We ran r2SCAN+rVV10 on a Br atom (bonded to Hf of the surface) of reacted HBr (split into Br (on Hf) and H (on O)) on clean (-111)-oriented monoclinic HfO2 surface (adsorbed at an areal density of 0.76/nm²) (remark: other products may be lower) and found that its length of the Br-Hf bond to the substrate is 2.72 Å and its height relative to the topmost heavy atom of the surface before adsorption is 1.2 Å.
We ran r2SCAN+rVV10 on a Br atom (bonded to Hf) of intact adsorbed HfBr4 on Mo(110), with half a layer of O in threefold hollows (2×1) (coverage 0.89 per nm²) (remark: partly dissociated, with a bond stretched by over 18%) and found that its interatomic distance between bonded Br and Hf atoms is 2.49 Å and its height relative to the topmost heavy atom of the surface before adsorption is 3.9 Å.
We ran r2SCAN+rVV10 on a Br atom (bonded to Hf, and to 2 W of the surface; one of 2 alike) of intact adsorbed HfBr4 on clean W(110) surface (adsorbed at an areal density of 0.88/nm²) (remark: at best metastable, as a reacted form is lower) and found that its interatomic distance between bonded Br and Hf atoms is 2.70 Å, its shortest Br–W bond length to the surface is 2.78 Å, its maximum bond length r_max(Br–W_surf) is 2.86 Å and its height relative to the topmost heavy atom of the surface before adsorption is 2.5 Å.
When a Br atom (bonded to Hf, and to 2 Cu of the surface; one of 2 alike) of intact adsorbed HfBr4 on bare Cu(111) (coverage 1.14 per nm²) is calculated with r2SCAN+rVV10, the interatomic distance between bonded Br and Hf atoms is 2.62 Å, the shortest Br–Cu bond length to the surface is 2.79 Å, the maximum bond length r_max(Br–Cu_surf) is 2.87 Å and the height relative to the topmost heavy atom of the surface before adsorption is 2.5 Å.
We ran r2SCAN+rVV10 on a Br atom (in Br2H2HfN; bonded to Hf; one of 2 alike) of the adsorbed product of the step O-HfBr3* + NH3 → O-HfBr2(NH2)* + HBr (earlier: HfBr4 binds at O-H and loses Br as HBr) on low-cristobalite SiO2 (101) facet terminated by single silanols at 4.9/nm² (adsorbed at an areal density of 0.61/nm²) (remark: the product may have lower forms) and found that its interatomic distance between bonded Br and Hf atoms is 2.49 Å and its height relative to the topmost heavy atom of the surface before adsorption is 2.9 Å.